{"compound": "SiF3N(CH3)2 adsorbed on Ti5Si3(0001) exposing both Si and Ti atoms", "method": "rev-vdW-DF2", "remark": "the program warned about an electronic state", "d_min(N–Ti), adsorbate N to surface Ti [Å]": 2.27, "d_min(Si–Ti), adsorbate Si to surface Ti [Å]": 2.67, "d_min(F–Ti), adsorbate F to surface Ti [Å]": 2.06, "internal C-N bond length of the adsorbate [Å]": 1.49, "internal N-Si bond length of the adsorbate [Å]": 1.82, "longest silicon-fluorine bond length in the adsorbate [Å]": 1.80}
{"compound": "clean TiC(100) with adsorbed NH2", "system": "undissociated, 0.82 molecules/nm²", "method": "RPBE", "d_min(N_ads-Ti_surf) [Å]": 2.19}